DFT results

ε-Ag$_{3}$Sn, neutral Sn-on-Ag antisite defect (site 1 of 2), Ag-rich limit, 32-atom supercell
functional: PBEsol
remark: doubtful: it includes the strain energy of another functional's geometry
E$_{f}$: 0.37 eV

MgZn3O4 [P3m1], neutral Zn vacancy (site 4 of 6), 48-atom cell, from the pure elements
functional: PBEsol
E$_{f}$: 5.50 eV

rhombohedral Al$_{2}$PAs(11$\bar{2}$0) slab [R3m, No. 160], film 9.9 angstroms in thickness
functional: HSEsol
E$_{vac}$ − E$_{VBM}$: 5.98 eV

trigonal TiNbAlC [P$\bar{3}$m1, No. 164], N-on-C substitution (next to 6 Nb), doped with 25% nitrogen
functional: PBEsol
density of electronic states g(E) within roughly 0.4 eV on either side of the Fermi level: 0.359 states/eV per atom

InGaSeTe, Cd-on-In substitution in a sheet, doped with 25% cadmium
functional: PBE
remark: doubtful
electron work function: 5.18 eV

TaSiC2 [P3m1], As substituting for C (next to 3 Si and 1 Ta), 1 in 18
functional: PBEsol
remark: doubtful: it includes the strain energy of another functional's geometry
ΔE$_{sub}$: 0.05 eV

trigonal InAlAsP [P3m1, No. 156], neutral P self-interstitial, 36-atom simulation cell
functional: r²SCAN
max. displacement of host atoms: 1.353 Å

tetragonal MgCdSi$_{2}$As$_{4}$ [I$\bar{4}$, No. 82], Sn-on-As substitution, sublattice concentration 1/20
functional: PBE
theoretical width of the largest electronic gap close to E$_{F}$: 0.661 eV
theoretical E$_{LUMO}$ − E$_{HOMO}$: 0.000 eV

Ga2NAs [P3m1], (11-20) surface, 3.6 Å film
functional: PBE
E$_{vac}$ − E$_{VBM}$: 5.26 eV

orthorhombic Ge$_{3}$SiO$_{8}$ [Cmmm, No. 65], Bi-on-Ge substitution (site 1 of 2), sublattice concentration 1/6
functional: PBE+D3(BJ)
remark: doubtful
total spin moment m$_{s}$ of the cell: 0.250 μB
largest atomic spin magnetic moment: 0.036 μB

trigonal Na$_{6}$S$_{5}$O [P31m, No. 157], neutral Na vacancy (11-fold site), pure-element reservoirs, 36-atom supercell
functional: r²SCAN+D3(BJ)-ATM
E$_{f}$: 2.51 eV

orthorhombic Ag$_{2}$Cd(001) slab [Immm, No. 71], film 13.5 angstroms in thickness
functional: PBE
E$_{surf}$: 0.84 J/m²

ordered CsIn0.5Al0.5Br2Cl [I4/mmm, No. 139], (100) surface plane, 7.9 Å film
functional: PBEsol
remark: doubtful: the cells may differ in a second way, such as a distortion that only some of them made, so their differences needn't come from the stated change
mean nearest-neighbor separation: 2.653 Å
distance between the top and bottom atomic planes of the slab: 8.201 Å
closest atom–atom distance: 2.172 Å

WC-type tantalum carbide [P$\bar{6}$m2, No. 187]
functional: PBEsol
density of electronic states g(E) within roughly 0.4 eV on either side of the Fermi level: 0.722 states/eV per atom

trigonal ZrCo$_{6}$Si$_{4}$Ge$_{2}$ [P3m1, No. 156]
functional: PET-OMat-S (machine-learned potential)
compression modulus: 188 GPa

rhombohedral Ta$_{2}$BP(11$\bar{2}$0) slab [R$\bar{3}$m, No. 166], film 8.3 angstroms in thickness
functional: r²SCAN
density of electronic states g(E) within roughly 0.2 eV on either side of the Fermi level: 0.499 states/eV per atom